Computed values

| formula | case | functional | r(C···O) of the scissile bond in the transition structure [Å] | ν‡ (magnitude of the imaginary frequency, fixed slab) [cm⁻¹] | Bader charge on the adsorbate in the transition state (net) [e] | zero-point energy contribution to the forward activation barrier [eV] |
|---|---|---|---|---|---|---|
| splitting of surface-bound CH3C(O)2CHC(CH3)O into surface-bound acac and one O adatom on the (10-11) face of ruthenium | acac: acetylacetonate | rev-vdW-DF2 | 1.94 | 274 | -1.51 | -0.05 |